Simulation summary

A Ge_Al center (site 2 of 2) in Al2GaN5Sc2 (space group R3m) (1 in 8) was studied in PBEsol, where its substitutional energy equals 3.66 eV.
A Zn_Al center (next to 6 Al and 8 Cu) in Al4CoCu3 (space group P4/mmm) (1 in 16) was studied in SOGGA (remark: doubtful: it includes the strain energy of another functional's geometry), where its substitutional energy equals -0.03 eV.
Within rVV10, a Ta_Nb center (site 2 of 3) in Nb3SeTe7W (space group Cm) (1 in 9) is found to have a substitutional energy of 0.39 eV.
Within PET-OMat-S (machine-learned potential), Zr substituting for W (site 3 of 3) in Ta6W5Al (space group C2/m) (1 in 10) is found to have a substitutional energy of 0.88 eV.
An Al_Ga center in Ag2Ga2SSe3 (space group C2) (1 in 8) was studied in r²SCAN, where its substitutional energy equals -0.87 eV.
A Bi_In center in CsCl-type InRh (space group Pm-3m) (1 in 16) was studied in SCAN+rVV10 (remark: doubtful: it includes the strain energy of another functional's geometry), where its substitutional energy equals 2.21 eV.
An Ir_Pt center in pyrite-type platinum dinitride (1 in 8) was studied in BEEF-vdW, where its substitutional energy equals 0.12 eV.
Mg substituting for Ti in Ti2ZnN (space group P63/mmc) (1 in 16) was studied in PBEsol, where its substitutional energy equals 1.75 eV.
Within PBEsol, a Te_Co center in CoO2Pt delafossite (1 in 7) is found to have a substitutional energy of 4.42 eV.
A Zn_Cu center (next to 4 As and 6 Cu) in As2CaCu4 (space group R-3m) (1 in 16) was studied in r²SCAN, where its substitutional energy equals 0.15 eV.
Within MS0, a Ge_Ga center in Ga3Hf3Ta2 (space group P63/mcm) (1 in 12) (remark: doubtful: it includes the strain energy of another functional's geometry) is found to have a substitutional energy of -0.71 eV.
Within PET-OMat-S (machine-learned potential), a W_Zr center in Ca4N8TaZr3 (space group R-3m) (1 in 6) is found to have a substitutional energy of 3.48 eV.
Within PBEsol, a Ti_Sc center in a sheet of scandium oxide bromide (1 in 8) is found to have a substitutional energy of 2.28 eV.
Within HSE06, a Cl_I center (next to 1 Ge) in GeHgI6K2 (space group R3) (1 in 24) is found to have a substitutional energy of -0.71 eV.
Within r²SCAN, an Al_Ge center (site 2 of 3) in Ge2Si (space group C2221) (1 in 32) is found to have a substitutional energy of 0.66 eV.
A Ge_Sb center (site 1 of 3) in As4Ga7Sb3 (space group P1) (1 in 6) was studied in optPBE-vdW (remark: doubtful: it includes the strain energy of another functional's geometry), where its substitutional energy equals 0.41 eV.
Within HSE06, Au substituting for Ag in AgCuCdGeSe4 (space group I-4) (1 in 4) is found to have a substitutional energy of 0.57 eV.
Within LDA, a Si_P center (site 4 of 6) in Al3As2Ga5P6 (space group Cm) (1 in 12) (remark: doubtful: it includes the strain energy of another functional's geometry) is found to have a substitutional energy of 1.74 eV.
Within HSE06, Si substituting for As (6-fold site) in SrCaZnAs2 (space group Cmc21) (1 in 12) is found to have a substitutional energy of 2.70 eV.
Within HSE06, a Mo_Zr center in Al2Ir2MnNiZr2 (space group P-4m2) (1 in 8) (remark: doubtful: it includes the strain energy of another functional's geometry) is found to have a substitutional energy of 1.46 eV.
O substituting for N in rock-salt ZrN (space group Fm-3m) (1 in 16) was studied in LDA (remark: doubtful: it includes the strain energy of another functional's geometry), where its substitutional energy equals -1.51 eV.
A Pb_Ag center in AgAl3Cu4 (space group Pmma) (1 in 4) was studied in r²SCAN (remark: doubtful), where its substitutional energy equals 1.76 eV.
Within PBEsol, As substituting for Si (site 7 of 10) in SnGeSi10 (space group Pmm2) (1 in 20) is found to have a substitutional energy of 0.37 eV.
Mn substituting for Ge in Fe3Ge (space group Fm-3m) (1 in 8) was studied in optB88-vdW (remark: doubtful: it includes the strain energy of another functional's geometry), where its substitutional energy equals 0.63 eV.
Within r²SCAN+rVV10, a Ge_As center in As2Ga4InP3 (space group I-4m2) (1 in 6) is found to have a substitutional energy of 1.36 eV.
Within r²SCAN+D3(BJ)-ATM, an In_Zn center in zinc metasilicate ilmenite (1 in 8) is found to have a substitutional energy of 2.94 eV.
A Cd_Zn center in Ge2Rh4Zn (space group P4/mmm) (1 in 4) was studied in SevenNet-l3i5 (machine-learned potential), where its substitutional energy equals 1.38 eV.
Within rVV10, a Cu_Hf center in hafnium triselenide (space group P21/m) (1 in 8) is found to have a substitutional energy of 4.78 eV.
Within HSE06, a Mn_Ag center (site 1 of 3) in Ag2Se3Sn (space group Fdd2) (1 in 8) (remark: doubtful: it includes the strain energy of another functional's geometry) is found to have a substitutional energy of -0.61 eV.
A Hf_Sb center (6-fold site) in Sb4Te3 (space group R-3m) (1 in 16) was studied in PET-OMat-S (machine-learned potential), where its substitutional energy equals -1.35 eV.
Within PBEsol, a Te_Sb center (next to 4 Ga) in AlGa3Sb4 (space group Amm2) (1 in 16) (remark: doubtful) is found to have a substitutional energy of 0.30 eV.
Within r²SCAN+SOC, Au substituting for Pd in Ca2PtPdSn4 (space group Amm2) (1 in 4) (remark: doubtful: it includes the strain energy of another functional's geometry) is found to have a substitutional energy of 0.70 eV.